When an O-vacancy complex (V_C–O_C) in diamond (C) (in its lowest form at each charge) is calculated with HSE, the relaxation volume (charge 0) is 0.5 Å³, the slope of the formation energy with tensile biaxial strain in the (001) plane (charge 0) is -25 meV/%, the slope of the formation energy with tensile strain under uniaxial stress along [110] (charge 0, minimum over orientations) is -40 meV/% and the slope of the formation energy with tensile strain under uniaxial stress along [110] (charge 0, maximum over orientations) is 16 meV/%.
When Clᵢ diffusion in hexagonal Pd₂Si (space group P6̄2m) (on the way Cl takes a site of Pd and pushes that atom out, at the highest saddle for diffusion in three dimensions, Cl next to 1 Si and 4 Pd, host Si/Pd displaced off the lattice sites) is calculated with r²SCAN (remark: rough, from a coarse k-mesh), the relaxation volume is 31.9 Å³.
When Ca on Au's site at the coherent twin boundary on (111) in Au (space group Fm-3m) is calculated with r2SCAN (VASP), the relaxation volume (far from the fault) is 7.3 Å³.
When Ge on Zr's site next to Y on Zr's site in monoclinic ZrO2 (space group P21/c) (in its lowest form at each charge) is calculated with DD-r2SCAN (remark: the pair may not be bound; not checked against measurements), the relaxation volume (charge -3, Fermi level at the valence band top) is 19.7 Å³, the relaxation volume (charge -3, Fermi level at the conduction band bottom) is 18.8 Å³, the slope of the formation energy with tensile biaxial strain in the (001) plane (charge -3, Fermi level at the valence band top) is -337 meV/% and the slope of the formation energy with tensile strain under uniaxial stress along [100] (charge -3, Fermi level at the valence band top) is -226 meV/%.
When an interstitial I atom (Iᵢ) in orthorhombic TiSi (space group Pnma) (another low site, I takes a site of Si and pushes that atom out, I next to 7 Ti and 3 Si, host Si displaced off the lattice sites, 0.24 Å from the nearest ideal Si site) is calculated with r²SCAN (remark: rough, from a coarse k-mesh), the relaxation volume is 30.2 Å³.
We ran DD-r2SCAN on Ga on Si's site next to interstitial H in 4H-SiC (space group P63mc) (in its lowest form at each charge) (remark: the pair may not be bound; not checked against measurements) and found that its relaxation volume (charge -2, Fermi level at the valence band top) is 7.5 Å³, its relaxation volume (charge -2, Fermi level at the conduction band bottom) is 6.5 Å³, its slope of the formation energy with tensile biaxial strain in the (001) plane (charge -2, Fermi level at the valence band top) is -102 meV/%, its slope of the formation energy with tensile strain under uniaxial stress along [100] (charge -2, Fermi level at the valence band top, minimum over orientations) is -45 meV/% and its slope of the formation energy with tensile strain under uniaxial stress along [100] (charge -2, Fermi level at the valence band top, maximum over orientations) is -39 meV/%.
We ran HSE on an interstitial Na atom next to an Au substitutional (Naᵢ–Au_Si) in diamond cubic Si (in its lowest form at each charge) (remark: the spin is unsure) and found that its relaxation volume (charge 0) is 16.0 Å³, its slope of the formation energy with tensile biaxial strain in the (001) plane (charge 0, minimum over orientations) is -285 meV/%, its slope of the formation energy with tensile biaxial strain in the (001) plane (charge 0, maximum over orientations) is -42 meV/%, its slope of the formation energy with tensile strain under uniaxial stress along [110] (charge 0, minimum over orientations) is -140 meV/% and its slope of the formation energy with tensile strain under uniaxial stress along [110] (charge 0, maximum over orientations) is -19 meV/%.
We ran HSE on a N dopant on an O site next to an As dopant on a Ge site (N_O–As_Ge) in argutite (GeO₂) (in its lowest form at each charge) (remark: not checked against measurements) and found that its relaxation volume (charge +1, Fermi level at the valence band top) is 1.1 Å³ and its relaxation volume (charge +1, Fermi level at the conduction band bottom) is 9.6 Å³.
When an interstitial Cl atom (Clᵢ) in 3C-GaP (in the lowest form on its migration path) is calculated with GGA-PBEsol (remark: a rival form or path lies close; not checked against measurements), the relaxation volume (charge -1, Fermi level at the valence band top) is 24.6 Å³ and the relaxation volume (charge -1, Fermi level at the conduction band bottom) is 28.0 Å³.
We ran DD-r2SCAN on F on O's site next to Y on Hf's site in monoclinic HfO2 (space group P21/c) (in its lowest form at each charge) (remark: not checked against measurements) and found that its relaxation volume (charge -1, Fermi level at the valence band top) is 10.5 Å³ and its relaxation volume (charge -1, Fermi level at the conduction band bottom) is 9.2 Å³.
When a Zr dopant on a La site next to a Hf dopant on a La site (Zr_La–Hf_La) in hexagonal La₂O₃ (in its lowest form at each charge) is calculated with HSE (remark: not checked against measurements), the relaxation volume (charge +2, Fermi level at the valence band top) is -8.2 Å³, the relaxation volume (charge +2, Fermi level at the conduction band bottom) is -6.6 Å³, the slope of the formation energy with tensile biaxial strain in the (001) plane (charge +2, Fermi level at the valence band top) is 265 meV/%, the slope of the formation energy with tensile strain under uniaxial stress along [100] (charge +2, Fermi level at the valence band top, minimum over orientations) is -10 meV/% and the slope of the formation energy with tensile strain under uniaxial stress along [100] (charge +2, Fermi level at the valence band top, maximum over orientations) is 72 meV/%.
We ran HSE on an In dopant on a Cd site (In_Cd) in sphalerite-type CdTe (in its lowest form at each charge) (remark: not checked against measurements) and found that its relaxation volume (charge +1, Fermi level at the valence band top) is 6.5 Å³, its relaxation volume (charge +1, Fermi level at the conduction band bottom) is 20.3 Å³, its slope of the formation energy with tensile biaxial strain in the (001) plane (charge +1, Fermi level at the valence band top) is -11 meV/% and its slope of the formation energy with tensile strain under uniaxial stress along [110] (charge +1, Fermi level at the valence band top) is -6 meV/%.
We ran HSE on a Bi dopant on an Y site (Bi_Y) in bixbyite Y₂O₃ (in its lowest form at each charge) (remark: not checked against measurements) and found that its relaxation volume (charge +2, Fermi level at the valence band top) is -2.5 Å³, its relaxation volume (charge +2, Fermi level at the conduction band bottom) is 6.7 Å³, its slope of the formation energy with tensile biaxial strain in the (001) plane (charge +2, Fermi level at the valence band top) is 24 meV/%, its slope of the formation energy with tensile strain under uniaxial stress along [110] (charge +2, Fermi level at the valence band top, minimum over orientations) is -1 meV/% and its slope of the formation energy with tensile strain under uniaxial stress along [110] (charge +2, Fermi level at the valence band top, maximum over orientations) is 20 meV/%.
When an interstitial Ni atom (Niᵢ) in theta-Al₂O₃ (space group C2/m) (in the lowest form on its migration path) is calculated with HSE (remark: a rival form or path lies close; not checked against measurements), the relaxation volume (charge +2, Fermi level at the valence band top) is 12.3 Å³ and the relaxation volume (charge +2, Fermi level at the conduction band bottom) is 26.8 Å³.
We ran r²SCAN on a Ge dopant on a Si site next to a C dopant on an O site (Ge_Si–C_O) in α-quartz SiO₂ (space group P3₂21) (in its lowest form at each charge) (remark: not checked against measurements) and found that its relaxation volume (charge 0) is 13.8 Å³.
When a Sn dopant on a Ga site next to a C dopant on an O site (Sn_Ga–C_O) in β-Ga₂O₃ (space group C2/m) (in its lowest form at each charge) is calculated with r²SCAN (remark: not checked against measurements), the relaxation volume (charge +1, Fermi level at the valence band top) is 11.3 Å³, the relaxation volume (charge +1, Fermi level at the conduction band bottom) is 18.5 Å³, the slope of the formation energy with tensile biaxial strain in the (001) plane (charge +1, Fermi level at the valence band top) is -344 meV/% and the slope of the formation energy with tensile strain under uniaxial stress along [100] (charge +1, Fermi level at the valence band top) is -128 meV/%.